Simulation summary

[LC-ωPBE-D3(BJ)/SMD//B3LYP-D4] aqueous cleavage of the Ge-Si bond of GeH-Si at a corner of a ten-atom cage cut from silicon and capped with H, as on a (111) face, with Si elsewhere (a cluster model of SiGe) by water, extra explicit H2O: 3, medium: pure water, mechanism: direct with no adduct (remark: this method missed its lab check; ωB97M-V's barriers for Ge and SiGe are far above those from measured etch rates): Gibbs free energy barrier at 25 °C (largest rise from the reactants or any preceding minimum) = 212.9 kJ/mol, log10 of the per-bond transition state theory rate in s⁻¹ at 25 °C in pure H2O = -24.5
[ωB97M-V/C-PCM//B3LYP-D4] breaking of the Ge–Cl bond in Ge(OH)3-Cl by aqueous OH⁻, 3 additional explicit water molecules, 1 M etchant, associative pathway, not the lowest path found (remark: this method missed its lab check): Gibbs free energy barrier at 25 °C (largest rise from the reactants or any preceding minimum) = 32.7 kJ/mol
[ωB97M-V/SMD//B3LYP-D4] Si–Si bond scission by HF2⁻ in water for the silicon model cluster Si(SiH3)(OH)2–SiH3, with 3 extra explicit water molecules and 1 M etchant, via an associative route (remark: this method missed its lab check): Gibbs free energy barrier at 25 °C (largest rise from the reactants or any preceding minimum) = 46.8 kJ/mol, log10 k (Eyring, per bond, k in s⁻¹, 25 °C, 1 M etchant) = 4.6, dilute-limit log k at 25 °C (k = second-order Eyring rate constant per bond in M⁻¹ s⁻¹) = 4.6
[ωB97M-V/SMD//B3LYP-D4] the aqueous cleavage of the Si-H bond of Si(GeH3)F2-H (a cluster model of SiGe) by water, 3 further explicit waters, in pure water, associative path (remark: this method missed its lab check): Gibbs free energy barrier at 25 °C (largest rise from the reactants or any preceding minimum) = 66.6 kJ/mol, log10 of the per-bond transition state theory rate in s⁻¹ at 25 °C in pure H2O = 1.1
[ωB97M-V/C-PCM//B3LYP-D4] Ta-O bond breaking by H2SO4(aq) in Ta2O5 modeled as a TaO(OH)2-OTaO(OH)2 cluster, with 3 extra explicit solvent waters and 1 molar etchant (already assembled), an alternative to the lowest-lying pathway found, new ligand first attaches to the metal center (remark: this method missed its lab check; rough, as a constrained structure stands in for a saddle; the metal has fewer neighbors than in many solids, so may react far more easily than its film; the metal may hold too few waters; ωB97M-V's barriers on metals are below measured ones; forms with a further bridge, which can be much lower, were left out): Gibbs free energy barrier at 25 °C (largest rise from the reactants or any preceding minimum) = 89.1 kJ/mol
[LC-ωPBE-D3(BJ)/SMD//B3LYP-D4] wet-etch step in which aqueous OH⁻ breaks the Si-O bond of the SiO2 cluster model Si(OH)F2-OSi(OH)3, with 3 extra explicit water molecules and 1 M etchant, via an associative route (remark: this method missed its lab check): Gibbs free energy barrier at 25 °C (largest rise from the reactants or any preceding minimum) = 59.3 kJ/mol, log10 k (Eyring, per bond, k in s⁻¹, 25 °C, 1 M etchant) = 2.4
[LC-ωPBE-D3(BJ)/SMD//B3LYP-D4] aqueous-phase scission of the Si-O linkage by HCl in the Si(OSiH3)2(CH3)-OSiH3 cluster representing a low-κ SiCOH dielectric, direct reaction with 1 M pre-associated etchant without forming an adduct, 3 extra explicit solvent waters (remark: this method missed its lab check): Gibbs free energy barrier at 25 °C (largest rise from the reactants or any preceding minimum) = 90.2 kJ/mol, log10 of the reaction rate per bond in 1/s from the Eyring equation at 25 °C with the preassociated etchant complex at 1 M = -3.0
[ωB97M-V/SMD//B3LYP-D4] wet-etch step in which aqueous OH⁻ breaks the Si-Ge bond of the SiGe cluster model SiH2(OH)-GeH3, with 3 extra explicit water molecules and 1 M etchant, via an associative route (remark: this method missed its lab check; ωB97M-V's barriers for Ge and SiGe are far above those from measured etch rates): Gibbs free energy barrier at 25 °C (largest rise from the reactants or any preceding minimum) = 59.2 kJ/mol, log10 k (Eyring, per bond, k in s⁻¹, 25 °C, 1 M etchant) = 2.4, dilute-limit log k at 25 °C (k = second-order Eyring rate constant per bond in M⁻¹ s⁻¹) = 5.2